crystal & space group & system & functional & result \\
\hline
cubic TlPbI3 & Pm-3m & at 4 GPa & MS2 & frequency of the lowest Γ-point optical mode (negative values denote imaginary frequencies) -47.83 cm-1 \\
MgGeO2 & P4mm & on the lattice of MgSnO2 & rev-vdW-DF2 & average nearest-neighbor distance 2.023 Å; mean distance between the germanium site and the 4 closest atoms 2.137 Å \\
cubic Pb2TiSnO6 & Fm-3m & - & r2SCAN+rVV10 & electron effective mass 0.31 m_e \\
tetragonal Mg4PbP2Bi2 & P4/mmm & - & MACE-MPA-0 (machine-learned potential) & formation enthalpy -0.20 eV atom⁻¹ \\